Simulation summary

Crystal, Space group, Theory, Lowest optical phonon at the zone centre (negative if imaginary) [cm⁻¹]
Cu4RuAl5, P4/mmm, PET-OMat-S (machine-learned potential), 76.43